Q: What does rVV10 give for a nanosheet of Pd5BiSe2 (I4/mmm) (3-layer stack)?
A: The vacuum work function is 4.8 eV.

Q: What does PBEsol give for a BaPdAg2In4(10-10) slab (R-3m) (film 4.0 angstroms in thickness)?
A: The vacuum work function is 3.8 eV.

Q: What does HSE12s give for a Ti3Ni(001) slab (Cmcm) (film 6.1 angstroms in thickness)?
A: The vacuum work function is 4.0 eV.

Q: What does HSE06 give for a (010) thin film of VRh5 (t ≈ 11 Å, outermost Rh atoms replaced with Ir)?
A: The vacuum work function is 5.1 eV.

Task: estimate the vdW-DF-cx result for a Ti4Ru(11-20) slab (R-3m) (film 6.6 angstroms in thickness).
Answer: vacuum work function 4.4 eV

Task: estimate the HSE12s result for a VMo3(010) slab (Immm) (film 10.9 angstroms in thickness).
Answer: vacuum work function 4.6 eV

Q: What does HSE03 give for a GdMn2Si2(100) slab (I4/mmm) (film 5.8 angstroms in thickness) (remark: doubtful)?
A: The vacuum work function is 4.0 eV.

Q: What does r²SCAN give for the (110) surface of Mn2GaGe (I4mm) (3.8 Å film)?
A: The vacuum work function is 4.5 eV.